We ran r²SCAN+rVV10 on rhombohedral BaCaPdZn [#160] and found that its M_tot (monolayer) is 0.56 μB per formula unit, its monolayer thickness between outermost atomic centers is 3.88 angstrom, its strain ε of the layer when freed from the bulk is 0.4 %, its center-to-center distance between adjacent layers in the bulk is 7.70 angstrom and its shortest interatomic distance between layers is 4.50 angstrom.

When the (100) surface of CdAl4O7 [C2/c] (ending in half a plane of CdO over AlO2) is calculated with r2SCAN, the position of filled surface states above the valence band edge is 0.11 eV, the bulk CBM minus lowest unoccupied surface-state energy is 0.22 eV and the direction-averaged surface stress (tensile positive) is -1.6 N/m.

When H_{i} in inverse spinel magnesium orthostannate [#74] is calculated with r²SCAN with HSE06 band edges (remark: further charges may be stable), the no. of unpaired e⁻ (charge +1) is 0.00 and the no. of unpaired e⁻ (charge 0) is 1.

We ran r²SCAN with HSE06 band edges on Al on Si's site in FeSi2 [Cmce] (site 16g at 0.13 0.04 0.73) and found that its (0/−) level relative to the valence band maximum is 0.24 eV and its (0/−) level's depth below the conduction band minimum is 1.35 eV. Experiment gives FeSi2 (β, Cmce) a defect level above the valence band of 100 meV (for Al, acceptor, Si site, approximate).

When O_{i} in monoclinic Sr2GeO4 (strontium orthogermanate) [#14] (in the growth that favours it most) is calculated with r²SCAN with HSE06 band edges, the E_f(q = +2, EF = E_VBM) is 0.30 eV, the E_f(q = +1, EF = E_VBM) is 1.14 eV, the E_f(q = 0, EF = E_VBM) is 2.30 eV, the E_f(q = -1, EF = E_VBM) is 4.88 eV and the E_f(q = -2, EF = E_VBM) is 7.59 eV.

We ran HSE06 on Ta_{W}-Cl_{S} in 2H-tungsten disulfide and found that its E_bind (positive means attraction) for Cl_{S}[+] + Ta_{W}[−] -> (Cl_{S}-Ta_{W})[0] is 0.77 eV.

When Ge_{As} in monoclinic BaAs2 [#7] (site 2a at 0.11 0.49 0.24, in the growth that favours it most) is calculated with r²SCAN+rVV10 with HSE06 band edges, the midgap formation energy is 0.74 eV.

When Cu and Ga on each other's sites in CuGaCl4 [P-42c] (charge: 0) is calculated with r2SCAN, the E_f (close antisite pair) is 2.26 eV.

We ran r2SCAN on the (11-1) face of monoclinic CuAlTeSe [#9] (Se-terminated, with Al beneath and, on the other side, Cu-terminated, with Se and Cu beneath) and found that its average surface formation energy is 0.45 J m⁻² and its directionally averaged mean tensile surface stress f is -0.3 N/m.

We ran HSE06 on V_{O} in huntite-type holmium aluminum borate (site 18f at 0.03 0.22 0.19) (remark: 4f levels left out) and found that its (2+/0) level relative to the valence band maximum is 4.16 eV and its (2+/0) level's depth below the conduction band minimum is 3.37 eV.

When W_{In}-Sn_{In} in monoclinic InGaZnO4 (IGZO) [#10] (an ordered alloy) is calculated with HSE06 (remark: Sn_In–W_In(+4) may not be converged; W_In(+3) may not be converged), the E_bind (positive means attraction) for EF at the VBM is -0.88 eV and the E_bind (positive means attraction) for EF at midgap is -0.88 eV.

We ran r2SCAN on the (10-1) face of sarabauite (CaSb10O10S6) (Sb-terminated, with S beneath) and found that its outward shift δz of outer Sb atoms with respect to mid-slab is -0.41 angstrom.

When neutral V_{P} in monoclinic Zr2CoP [#11] (P-rich) is calculated with r2SCAN, the E_form is 4.44 eV.

We ran r²SCAN with HSE06 band edges on Zn_{i} in orthorhombic BaZnF4 (barium zinc fluoride) [#36] (in the growth that favours it most) (remark: further charges may be stable) and found that its E_f(q = +2, EF = E_VBM) is -7.45 eV, its E_f(q = +1, EF = E_VBM) is -1.64 eV and its E_f(q = 0, EF = E_VBM) is 2.91 eV.

When the (100) face of orthorhombic BaTa2O6 (barium metatantalate) [#51] (terminated by a half-occupied layer of BaO, with O beneath) is calculated with r2SCAN, the outward shift δz of outer Ba atoms with respect to mid-slab is -0.50 angstrom and the outward shift δz of outer O atoms with respect to mid-slab is 0.20 angstrom.

When the (0001) face of hexagonal BaIr2In9 [#191] (terminated by 6 In, with BaIr2In3 beneath) is calculated with r2SCAN, the work function is 4.33 eV.

When paired Mg-on-Sc and Sc-on-Mg antisites in cubic Sc3MgO [#221] (charge: 0) is calculated with r2SCAN, the E_f (close antisite pair) is 1.83 eV.

We ran r²SCAN with HSE06 band edges on S_{i} in orthorhombic Al5As3S3 [#25] (in the growth that favours it most) (remark: further charges may be stable) and found that its midgap formation energy is 2.49 eV.

When H_{i} in cubic MgHg3Te4 [#215] is calculated with HSE06, the (+/0) level relative to the valence band maximum is 0.77 eV and the (+/0) level's depth below the conduction band minimum is 0.00 eV.

We ran HSE06 on Gd on Hf's site in HfO2 [Pca21] (remark: 4f levels left out) and found that its (+/−) level relative to the valence band maximum is 0.69 eV and its (+/−) level's depth below the conduction band minimum is 5.40 eV.

When Sc5SiSe4 [I4/m] is calculated with r2SCAN, the nearest-neighbour Sc–Si distance is 2.60 angstrom and the nearest-neighbour Sc–Se distance is 2.73 angstrom.

We ran HSE06 on the (01-15) face of rhombohedral AuInO2 [#166] (terminated by a half-occupied layer of Au, with O beneath, from the bulk band edges) and found that its IP is 5.38 eV.

We ran r²SCAN with HSE06 band edges on F on O's site in Li3NbO4 [P2/c] (site 4g at 0.26 0.14 0.02) and found that its no. of unpaired e⁻ (charge +1) is 0.00, its no. of unpaired e⁻ (charge 0) is 1 and its no. of unpaired e⁻ (charge -1) is 0.00.

We ran DD-RSH-CAM on Li_{Ca} in calcio-olivine (dicalcium silicate) (site 4a at 0 0 0) (remark: further charges may be stable) and found that its 300 K emission peak width (FWHM) for capture of a CBM electron by the 0 charge state is 0.87 eV.